Computed values

According to ωB97M-V with measured sublimation enthalpies and rev-vdW-DF2's formation energy of the solid, the reaction 3 Ni(tmeda)Cl2(g) + 1/2 [AlCl3]2(g) + 9/2 H2(g) → Ni3Al(s) + 3 tmeda(g) + 9 HCl(g) (tmeda: tetramethylethylenediamine) (remark: this method missed its lab check) has a reaction enthalpy at 298 K of 5.54 eV.

According to CCSD(T) with measured sublimation enthalpies, the reaction W(C6H6)2(g) + 12 N2O(g) → W(s) + C6H6(g) + 6 CO2(g) + 3 H2(g) + 12 N2(g) has a reaction enthalpy at 298 K of -38.20 eV.

According to ωB97M-V with measured sublimation enthalpies and rev-vdW-DF2's formation energy of the solid, the reaction Mo((CH3)3CN)2(N(CH3)2)2(g) + 2 SiH3Cl(g) → MoSi2(s) + 2 (CH3)3CNH2(g) + 2 CH3NCH2(g) + H2(g) + 2 HCl(g) (remark: this method missed its lab check) has a reaction enthalpy at 298 K of -0.98 eV.

At the ωB97M-V with measured sublimation enthalpies level, the reaction Ru(acac)3(g) + 15/2 O2(g) → Ru(s) + 6 CO2(g) + 9 CO(g) + 21/2 H2(g) (acac: acetylacetonate) (remark: this method missed its lab check) shows a reaction enthalpy at 298 K of -22.67 eV.

According to ωB97M(2) with measured sublimation enthalpies and rev-vdW-DF2's formation energy of the solid, the reaction Ti(N(CH3)2)4(g) + 6 SiH2I2(g) → TiSi2(s) + 4 SiHI3(g) + 4 CH3NCH2(g) + 6 H2(g) (remark: the same calculation in ωB97M-V missed its lab check) has a reaction enthalpy at 298 K of 3.71 eV.

According to ωB97M(2) with measured sublimation enthalpies and rev-vdW-DF2's formation energy of the solid, the reaction 5 MoCl5(g) + 34/3 SiH3CH3(g) → Mo5Si3(s) + 25/3 SiCl3CH3(g) + 31/2 H2(g) + 3 CH4(g) (remark: the same calculation in ωB97M-V missed its lab check) has a reaction enthalpy at 298 K of -29.32 eV.

According to ωB97M-V with measured sublimation enthalpies, the reaction Co(EtCp)2(g) + 28 H2O(g) → Co(s) + 14 CO2(g) + 37 H2(g) (remark: this method missed its lab check) has a reaction enthalpy at 298 K of 11.70 eV.

At the ωB97M(2) with measured sublimation enthalpies level, the reaction Pt(CH3)2(CO)2(g) + 2 (CH3)2NNH2(g) → Pt(s) + 2 CH3NCH2(g) + 2 HCN(g) + 2 CO(g) + 5 H2(g) (remark: the same calculation in ωB97M-V missed its lab check) shows a reaction enthalpy at 298 K of 3.21 eV.

According to ωB97M-V with measured sublimation enthalpies, the reaction Cu(hfac)(vtms)(g) + 1/2 CH3CH2OH(g) → Cu(s) + Hhfac(g) + vtms(g) + 1/2 CH3CHO(g) (Hhfac: hexafluoroacetylacetone (enol), hfac: hexafluoroacetylacetonate, vtms: vinyltrimethylsilane, SiC5H12) (remark: this method missed its lab check) has a reaction enthalpy at 298 K of 0.36 eV.

At the ωB97M(2) with measured sublimation enthalpies and rev-vdW-DF2's formation energy of the solid level, the reaction Ni(iPr-dad)2(g) + Al(C2H5)3(g) → NiAl(s) + 2 iPr-dad(g) + 3/2 C2H4(g) + 3/2 C2H6(g) (iPr-dad: 1,4-diisopropyl-1,4-diazabutadiene) (remark: the same calculation in ωB97M-V missed its lab check) shows a reaction enthalpy at 298 K of -0.51 eV.

According to ωB97M-V with measured sublimation enthalpies and rev-vdW-DF2's formation energy of the solid, the reaction Co(iPr-amd)2(g) + Si2Cl6(g) → CoSi2(s) + 6 C2H4(g) + 4 HCN(g) + 6 HCl(g) (iPr-amd: N,N'-diisopropylacetamidinate) (remark: this method missed its lab check) has a reaction enthalpy at 298 K of 13.46 eV.

According to ωB97M-V with measured sublimation enthalpies and rev-vdW-DF2's formation energy of the solid, the reaction Cu(hfac)(vtms)(g) + 2 Al(C2H5)3(g) → CuAl(s) + Al(C2H5)2(hfac)(g) + vtms(g) + 2 C2H4(g) + 2 C2H6(g) (hfac: hexafluoroacetylacetonate, vtms: vinyltrimethylsilane, SiC5H12) (remark: this method missed its lab check) has a reaction enthalpy at 298 K of -2.19 eV.

According to CCSD(T) with measured sublimation enthalpies and rev-vdW-DF2's formation energy of the solid, the reaction Al(CH3CH(CH2)CH3)3(g) + RuO4(g) → RuAl(s) + 3/2 CH3CH(CH3)CH3(g) + 3/2 CH3C(CH2)CH3(g) + 2 O2(g) has a reaction enthalpy at 298 K of 0.85 eV.

According to ωB97M(2) with measured sublimation enthalpies, the reaction Rh(EtCp)(CO)2(g) + 2 CH3OH(g) → Rh(s) + EtCpH(g) + 1/20 cyclo[C(CHCH3)CHCHCHCH](g) + 2 CO2(g) + 33/20 CH4(g) (EtCpH: 1-ethylcyclopentadiene) (remark: the same calculation in ωB97M-V missed its lab check) has a reaction enthalpy at 298 K of -1.84 eV.

According to CCSD(T) with measured sublimation enthalpies and rev-vdW-DF2's formation energy of the solid, the reaction 3 Al(CH3CH(CH2)CH3)3(g) + Cu(P(CH3)3)(acac)(g) → CuAl2(s) + Al(CH3CH(CH2)CH3)2(acac)(g) + 7 CH3C(CH2)CH3(g) + P(CH3)3(g) + 7/2 H2(g) (acac: acetylacetonate) has a reaction enthalpy at 298 K of 1.79 eV.

According to ωB97M(2) with measured sublimation enthalpies and rev-vdW-DF2's formation energy of the solid, the reaction ScCp2Cl(g) + 5/2 SiH2Cl2(g) → ScSi(s) + 3/2 SiCl4(g) + 2 CpH(g) + 3/2 H2(g) (remark: the same calculation in ωB97M-V missed its lab check) has a reaction enthalpy at 298 K of 1.79 eV.

According to ωB97M(2) with measured sublimation enthalpies, the reaction Ir(cod)Cp(g) + 2 chd(g) → Ir(s) + 3 C6H6(g) + 7/2 C2H2(g) + 4 H2(g) (chd: 1,3-cyclohexadiene, cod: 1,5-cyclooctadiene) (remark: the same calculation in ωB97M-V missed its lab check) has a reaction enthalpy at 298 K of 7.47 eV.

At the ωB97M-V with measured sublimation enthalpies level, the reaction NiCp2(g) + 20 N2O(g) → Ni(s) + 10 CO2(g) + 5 H2(g) + 20 N2(g) (remark: this method missed its lab check) shows a reaction enthalpy at 298 K of -61.79 eV.

According to ωB97M(2) with measured sublimation enthalpies, the reaction Mo(CH2CHCH2)Cp(CO)2(g) + 7 H2(g) → Mo(s) + CH2CCH2(g) + 2 CO(g) + 5 CH4(g) (remark: the same calculation in ωB97M-V missed its lab check) has a reaction enthalpy at 298 K of -2.60 eV.